First-principles data

GLLB-SC gives Cd2TeSe (P-4m2) a theoretical Eg of 1.22 eV.